First-principles data

Within DD-PBE0 on HSE06 geometries, F at an interstitial site neighboring H at an interstitial site (Fᵢ–Hᵢ) in GaN (charge +1, spin 1/2, about C1 symmetry, nucleus: Ga with 4 N at 1.90 to 1.94 Å, 1.9 Å from the atom with the most spin) (remark: a lower, rearranged state exists; the isotropic part lacks core polarization) is found to have an isotropic hyperfine parameter a(⁶⁹Ga) of -79.1 MHz and a dipolar hyperfine coupling T(⁶⁹Ga) (A∥ = A_iso + 2T) of 3.44 MHz.

Within DD-PBE0 on HSE06 geometries, Zn on Ga's site next to interstitial H in InGaZnO4 [P2/m] (Ga and Zn ordered in rows, charge +1, spin 1/2, about C1 symmetry, nucleus: Ga with 5 O at 1.85 to 2.14 Å, 1.94 Å from the atom with the most spin) (remark: the isotropic part lacks core polarization) is found to have an isotropic hyperfine parameter a(⁶⁹Ga) of -67.1 MHz and a dipolar hyperfine coupling T(⁶⁹Ga) (A∥ = A_iso + 2T) of 0.98 MHz.

An Al atom occupying a Ga lattice site neighboring the Ga vacancy (Al_{Ga}–V_{Ga}) in β-Ga₂O₃ [C2/m, No. 12] (charge -1, spin 1, on the Ga site with 4 O at a mean 1.84 Å and the Ga site with 4 O at a mean 1.84 Å, about C2h symmetry, nucleus: Ga with 4 O at 1.82 to 1.86 Å, 4.28 Å from the atom with the most spin, mean of 2 alike) was studied in PBEsol on HSE06 geometries (remark: the isotropic part lacks core polarization), where its isotropic hyperfine parameter a(⁶⁹Ga) equals -3.73 MHz and its dipolar hyperfine coupling T(⁶⁹Ga) (A∥ = A_iso + 2T) equals 0.23 MHz.